DFT results

Crystal & Space group & System & Method & Remark & Result & expt. \\
\hline
In3GaTe2Se2 & F222, no. 22 & -0.75% biaxial strain in the (010) plane & DFT (PBE) & - & volume per atom 30.1 Å3/atom & - \\
PbSiGe2 & Pmm2, no. 25 & on the lattice of SnSiGe2 & DFT-LDA & doubtful & mean density of states in a window of roughly ±0.2 eV centred on E_F 0.074 states/eV per atom & - \\
CaSrTi2O6 & Amm2, no. 38 & - & hybrid DFT (HSE06) & - & calculated E_g (direct) 3.895 eV & - \\
hexagonal BaZrSe3 & P63/mmc, no. 194 & - & DFT (PBE) & - & volume per atom 29.2 Å3/atom & - \\
clinocervantite (SbO2) & - & - & DFT (PBEsol) & - & heat of formation -1.38 eV/atom & Sb2O4 (cervantite, Pna21): formation enthalpy -907.5 kJ/mol (298.15 K) \\
CoCuSi2 & Pmn21, no. 31 & -0.75% biaxial strain in the (100) plane & MACE-MPA-0 (machine-learned potential) & - & volume per atom 12.4 Å3/atom & - \\
TiWN2 & P-6m2, no. 187 & at 4 GPa & SevenNet-0 (machine-learned potential) & - & volume per atom 9.9 Å3/atom & - \\
AsTaO4 & Cmmm, no. 65 & at 3 GPa & GLLB-SC & - & hole effective mass (harmonic mean over directions) 1.632 m_e & - \\
TiSi2C3 & P3m1, no. 156 & -2.25% biaxial strain in the (0001) plane, other dimensions held & hybrid DFT (HSE06) & - & calculated E_g 1.79 eV & - \\
Zr3TiO8 & Pmmm & - & SevenNet-0 (machine-learned potential) & - & volume per atom 10.9 Å3/atom & - \\
K3TaO8 & I-42m, no. 121 & +1.6% biaxial strain in the (001) plane & PET-OMAD-S (machine-learned potential) & - & volume per atom 15.3 Å3/atom & - \\
ordered AlP0.875As0.125 & Cm, no. 8 & - & GFN1-xTB (tight binding) & - & Hill shear modulus 24.42 GPa; Hill-averaged Young's modulus 63.25 GPa; Poisson's ratio (Hill) 0.295; Vickers hardness H_V from an empirical formula 3.688 GPa; aggregate compressional wave velocity V_P 6.021 km/s; aggregate shear-wave velocity V_S 3.248 km/s & - \\
WTa5Cr2N8 & Cm, no. 8 & on the lattice of WMo5Cr2N8 & DFT (PBEsol) & - & net spin moment 0.04 μB/atom & - \\
Ag2LiScF6 & Fm-3m & at 6 GPa & DFT (r2SCAN) & - & volume per atom 11.6 Å3/atom & - \\
HfMoSi2C4 & P3m1, no. 156 & -2% biaxial strain in the (0001) plane & PET-OMat-S (machine-learned potential) & - & volume per atom 12.1 Å3/atom & - \\
orthorhombic perovskite CaVO3 & - & - & DFT (r2SCAN) & - & net spin moment 0.00 μB/atom & - \\
ZnSiN2 & P3m1, no. 156 & - & DFT-LDA & - & hole effective mass (harmonic mean over directions) 0.743 m_e & - \\
MgZn2O3 & P3m1 & +1.5% biaxial strain in the (10-10) plane & DFT-LDA & - & hole effective mass (harmonic mean over directions) 0.769 m_e & - \\
Ti4VCN4 & R3m, no. 160 & - & DFT (PBE) & - & unit-cell edge length a 3.000 angstrom; lattice parameter c 36.67 angstrom; D_calc 5.411 g/cm³; average nearest-neighbor distance 2.111 angstrom; distance from nitrogen to the closest atom in its first coordination shell 2.089 angstrom; longest N bond length in the first coordination shell 2.148 angstrom & - \\
Pd2GeSi & Pmn21 & -1% biaxial strain in the (100) plane & PET-OMat-S (machine-learned potential) & - & volume per atom 15.8 Å3/atom & - \\
Hf3TiO8 & Pm-3m & - & DFT (PBE) & - & electron effective mass 1.62 m_e & - \\
CaMgH4 & P21/m, no. 11 & -1.5% biaxial strain in the (010) plane & PET-OMat-S (machine-learned potential) & without LO-TO splitting & highest phonon wavenumber at q = 0 (without LO–TO splitting) 1377 1/cm & - \\
TiHfMoSi6 & P2, no. 3 & - & DFT (r2SCAN) & - & heat of formation -0.46 eV/atom & - \\
PtCdSeTe & P4/mmm, no. 123 & - & PET-OMAD-S (machine-learned potential) & - & Hill shear modulus 28.12 GPa; Hill-averaged Young's modulus 76.93 GPa; elastic constant C11 137.8 GPa; elastic constant C12 111.7 GPa; elastic constant C13 46.16 GPa; elastic constant C33 191.5 GPa & - \\